{"formula": "Ga₃Al₃PAs₅", "sg": "Pm", "xc": "HSE06", "theoretical widest gap near the Fermi level [eV]": 2.037, "theoretical gap between filled and empty levels [eV]": 2.037}
{"formula": "InAl3As2Sb2", "sg": "Cm", "case": "Hg substituting for In, 1 in 4", "xc": "BEEF-vdW", "substitution energy [eV]": 1.25}
{"formula": "TaW3", "sg": "P4/mmm", "case": "Ti substituting for W (next to 8 W), 1 in 24", "xc": "MACE-MPA-0 (machine-learned potential)", "substitution energy [eV]": -0.02}
{"formula": "Pt6CuIn", "sg": "P4/mmm", "xc": "r2SCAN", "lattice constant a [Å]": 3.953, "lattice constant c [Å]": 7.865}
{"formula": "hafnium zinc oxide (Hf₃ZnO)", "sg": "Cmcm", "xc": "MACE-MPA-0 (machine-learned potential)", "lowest optical phonon at the zone centre (negative if imaginary) [cm⁻¹]": 65.32}
{"formula": "intermetallic SrLa₂Cu₆(101̄0) surface", "sg": "P6/mmm", "case": "19.1 Å slab", "xc": "AM05", "remark": "doubtful: it includes the strain energy of another functional's geometry", "surface energy [J/m2]": 1.39}
{"formula": "Ir4Ni5", "sg": "I4/mmm", "case": "(110) surface, 16.5 Å film", "xc": "PBEsol", "density of states within about 0.2 eV of the Fermi level [states/eV per atom]": 1.613}
{"formula": "NiAs-type ScTe", "xc": "r2SCAN", "density of states within about 0.4 eV of the Fermi level [states/eV per atom]": 0.775}
{"formula": "zirconium oxide (Zr₂O)", "sg": "P4₂/mnm", "case": "(001) surface, 6.5 Å slab", "xc": "r2SCAN+D3(BJ)-ATM", "density of states within about 0.2 eV of the Fermi level [states/eV per atom]": 0.672}
{"formula": "intermetallic V₅Mo", "sg": "Cmmm", "xc": "HISS", "remark": "doubtful: it relaxed to a cell whose proportions differ from the given one's by over 8%", "theoretical band gap [eV]": 0.00}
{"formula": "Pd2Sn", "sg": "Pnma", "xc": "PBEsol", "volume [Å³/atom]": 16.4}
{"formula": "intermetallic CaY₂Zn₂(100) surface", "sg": "P4/mbm", "case": "12.3 Å slab", "xc": "r2SCAN", "work function [eV]": 3.44}
{"formula": "Ga₃NAsSb(010) surface", "sg": "Imm2", "case": "5.9 Å slab", "xc": "HSE06", "remark": "doubtful: the k-mesh, or the interpolation on it, may be too coarse", "density of states within about 0.2 eV of the Fermi level [states/eV per atom]": 0.148}
{"formula": "intermetallic Sc₄PtCu₂Ga(101̄0) surface", "sg": "R3̄m", "case": "6.6 Å slab", "xc": "r2SCAN+SOC", "work function [eV]": 3.43}
{"formula": "niobium tungsten molybdenum carbide (NbW₄MoC₆)", "sg": "P6̄m2", "xc": "HSE06", "density of states within about 0.4 eV of the Fermi level [states/eV per atom]": 0.212}
{"formula": "intermetallic Pd₂Zn₅", "sg": "P4/mbm", "xc": "PBEsol", "remark": "without LO-TO splitting", "top optical phonon [cm-1]": 237}